Simulation summary

With PET-OMat-S (machine-learned potential), we obtain for ordered Mg0.25Zn0.75Se (space group No. 215) a directionally averaged lattice thermal conductivity κL at 300 K of 10.91 W/m-K and a directionally averaged lattice thermal conductivity at 300 K without isotope scattering of 11.47 W/m-K. With PET-MAD-S 1.6+D3(BJ) (machine-learned potential), we obtain for ordered Mg0.5Cd0.5S (space group No. 160) (6 GPa) a directionally averaged lattice thermal conductivity κL at 300 K of 5.180 W/m-K, an in-plane (⊥ c) lattice thermal conductivity at 300 K of 6.008 W/m-K, a c-axis component of the lattice thermal conductivity tensor at 300 K of 3.524 W/m-K and a directionally averaged lattice thermal conductivity at 300 K without isotope scattering of 5.252 W/m-K. Calculations on B4CO4 (space group No. 82) (5 GPa) with PET-OMAD-S (machine-learned potential) yield a directionally averaged lattice thermal conductivity κL at 300 K of 158.7 W/m-K, an in-plane (⊥ c) lattice thermal conductivity at 300 K of 164.8 W/m-K, a c-axis component of the lattice thermal conductivity tensor at 300 K of 146.3 W/m-K and a directionally averaged lattice thermal conductivity at 300 K without isotope scattering of 170.0 W/m-K. With PET-OMat-S+D3(BJ) (machine-learned potential), we obtain for fluorite-type strontium chloride ((111) plane strained biaxially by +1.2%) a directionally averaged lattice thermal conductivity κL at 300 K of 2.373 W/m-K, an in-plane (⊥ c) lattice thermal conductivity at 300 K of 2.303 W/m-K, a c-axis component of the lattice thermal conductivity tensor at 300 K of 2.514 W/m-K and a directionally averaged lattice thermal conductivity at 300 K without isotope scattering of 2.386 W/m-K. In the lab, unstrained SrCl2 (Fm-3m) shows a thermal conductivity of 2.2074 W/(m K) (ceramic, 299.01 K, 99% dense, hot pressed with 3 vol% TiO2, corrected for radiation and TiO2, radial heat flow) and a thermal conductivity of 2.11 W/(m K) (ceramic, 300 K, hot-pressed, impure, corrected for 3 vol% TiO2 opacifier).